formula	space group	functional	result
RbRhIO6	P312, #149	r2SCAN	absolute local spin moment on Rh including SOC 0.49 μ_B; net spin moment with SOC 1.00 μB per formula unit
CeHfV2O6	P1, #1	r²SCAN+U	absolute local spin moment on Ce including SOC 0.89 μ_B
Rh4PdPt5	P4/mmm, #123	r2SCAN	absolute local spin moment on Pd including SOC 0.24 μ_B; net spin moment with SOC 1.35 μB per formula unit
G-phase Hf6Co7Al16	-	r2SCAN	absolute local spin moment on Hf including SOC 0.22 μ_B; net spin moment with SOC 6.73 μB per formula unit
Na3Ce3SnS8	R-3m	r²SCAN+rVV10	absolute local spin moment on Ce including SOC 0.89 μ_B
Ag3UCl8	C222, #21	r²SCAN+U	absolute local spin moment on U including SOC 1.02 μ_B
Tl3FeCl5	I422, #97	r²SCAN+U+rVV10	absolute local spin moment on Fe including SOC 3.48 μ_B
K3PuO4(OH)2·2H2O	P21/c, #14	r2SCAN	absolute local spin moment on Pu including SOC 0.89 μ_B; net spin moment with SOC 0.95 μB per formula unit
Rb4Pu3ZrSe8	R-3m, #166	r²SCAN+rVV10	absolute local spin moment on Pu including SOC 4.75 μ_B; absolute local spin moment on Zr including SOC 0.27 μ_B; net spin moment with SOC 15.55 μB per formula unit
RbAmTe2	R-3m	r²SCAN+rVV10	absolute local spin moment on Am including SOC 6.00 μ_B; absolute local spin moment on Te including SOC 0.14 μ_B; net spin moment with SOC 5.89 μB per formula unit
BaNiNpSe3	Cmcm	r²SCAN+rVV10	absolute local spin moment on Ni including SOC 0.64 μ_B; absolute local spin moment on Np including SOC 3.30 μ_B; net spin moment with SOC 2.88 μB per formula unit
TiFeSb	F-43m	r2SCAN	absolute local spin moment on Ti including SOC 0.84 μ_B; absolute local spin moment on Fe including SOC 2.04 μ_B; net spin moment with SOC 0.98 μB per formula unit